First-principles data

When Zn3Mg3STe5 (space group P3m1) is calculated with PET-OMat-S+D3(BJ) (machine-learned potential), the bulk modulus is 46 GPa.

When Nb4Cr2C3 (space group P-3m1) is calculated with PET-OMat-S (machine-learned potential), the bulk modulus is 203 GPa.

We ran optB88-vdW on Ge2SSe (space group P21/c) and found that its bulk modulus is 33 GPa.

We ran SevenNet-l3i5 (machine-learned potential) on HfSi3C2Ge2 (space group Pm) and found that its bulk modulus is 117 GPa.

We ran MACE-MPA-0 (machine-learned potential) on MnSe (space group Fm-3m) (remark: not the ground state) and found that its bulk modulus is 58 GPa.

We ran DFT (PBEsol) on Mg3Bi (space group Pm-3m) and found that its bulk modulus is 43 GPa.

When Cu3Co3Fe2 (space group P-4m2) is calculated with SevenNet-0 (machine-learned potential), the bulk modulus is 170 GPa.

When Mn2Cu2AsSb (space group P4mm) is calculated with MACE-MPA-0 (machine-learned potential) (remark: not the ground state), the bulk modulus is 55 GPa.

We ran PET-MAD-S 1.6 (machine-learned potential) on LaCaNaI6 (space group P312) and found that its bulk modulus is 19 GPa.

We ran DFT-LDA on SnGe7 (space group P-43m) (using the SnSi7 cell parameters) and found that its bulk modulus is 104 GPa.

When Co8GeSi7 (space group Pm) is calculated with PET-OMat-S (machine-learned potential), the bulk modulus is 176 GPa.

When Al3In3As2Sb4 (space group Cm) is calculated with SevenNet-0 (machine-learned potential), the bulk modulus is 45 GPa.